Calculated properties

Q: What does r²SCAN+D3(BJ) give for monoclinic ordered Cd<sub>0.25</sub>Hg<sub>0.75</sub>O (Pm)?
A: The lattice constant a is 3.476 Å, the lattice constant b is 5.242 Å, the lattice constant c is 6.840 Å, the density is 10.55 g/cm³ and the β of the conventional cell is 100.8 °.